Simulation summary

formula, system, method, net spin moment of the cell [μB], largest spin moment on one atom [μB]
Pt3Se4Te2, "Bi replacing Pt (next to 3 Se and 3 Te) in a sheet, on 1 of 9 sublattice sites", r2SCAN, 1, 0.115